Computed values

Calculations on the F–Al complex (F(i)–Al(Ge)) in diamond-cubic germanium (space group Fd-3m, No. 227) (at the measured lattice, charge -2, atom: Al with 1 F at 1.80 Å and 4 Ge at 2.45 to 2.58 Å, part of the defect) with r2SCAN yield a ground-state Bader charge of Al of 2.03 e.

Calculations on a threefold-coordinated Ge atom bonded to three Si atoms near the interface of strain-relaxed Si0.75Ge0.25(001) with SiO2 (0.6 angstroms inside the Si0.75Ge0.25 from interface 2) with TASK (remark: one site in one model; the same calculation in HSE06 failed its lab check on Si and SiC) yield an E(0/-1) − EV, with EV of Si0.75Ge0.25 of 0.09 eV.

Calculations on the reaction Al(CH3CH(CH2)CH3)(dmap)* → Al(dmap)* + CH3CH(CH2)CH3* on Al/Ni-terminated NiAl(110) (dmap: 1-dimethylamino-2-propoxide) with r²SCAN+rVV10//rev-vdW-DF2 (remark: this method puts whole depositions too far uphill) yield an energy change of the surface reaction, each species adsorbed on its own of 0.81 eV.

Calculations on the reaction Si(CH3)3(OC(CF3)(CHC(CF3)(O)))* → hfac* + Si(CH3)3* on Ir(111) (hfac: hexafluoroacetylacetonate) with rev-vdW-DF2 yield a length of the breaking Si-O bond in the transition state of 2.16 Å, a magnitude of the imaginary frequency at the transition state in the rigid-slab approximation of 160 cm⁻¹, a net atomic Bader charges summed over the adsorbate in the transition state of -0.68 e and a zero-point energy contribution to the forward activation barrier of -0.02 eV.

Calculations on gaseous SeO2Cl (name: chlorodioxoselenium) with r²SCAN-D4//ωB97X-D3(BJ) (remark: not checked against measurements) yield a vertical ionization energy of 11.23 eV, an IE_ad (rearranged cation structure) of 9.90 eV, an EA_v of 3.67 eV and a VDE (anion) of 4.54 eV.

With PBEsol, we obtain for the Al adatom on the Sc-terminated C15 Al2Sc(100) surface (ideal bulk truncation, energetically most favorable termination) (remark: not checked against measurements; this ideal face wouldn't be stable in equilibrium) an effective formation energy E_f,eff at T = 300 °C, referenced to the stoichiometric bulk of 0.15 eV.

With optB88-vdW//rev-vdW-DF2, we obtain for adsorbed CH3CH2CHC on Co(0001) (remark: the same calculation in rev-vdW-DF2 missed its lab check) an energy of formation from CH4(g) and H2(g) of 2.97 eV.

Calculations on the reaction HfCp(NMe2)3 → C11H22HfN3* + H* (by C-H scission; HfCp(NMe2)3 = (cyclopentadienyl)tris(dimethylamido)hafnium) at a full inhibitor layer of octylphosphonic acid (bound by OctPO3H2 → PC8H18O3* + ½ H2; 5.4 per nm²), less one molecule per cell, on bare W(110) (1.48 nm² cell) with optB88-vdW//r²SCAN+rVV10 (remark: not checked against measurements; a surface atom is drawn up, over an unknown barrier; from a constrained structure, not a true saddle; the reference layer relaxed to a lower form) yield an apparent activation energy relative to the separated reactants of 7.59 eV, an energy barrier with respect to the adsorbed state of 8.50 eV and an ETS(inhibited) − ETS(uninhibited), each at its best site of 10.11 eV.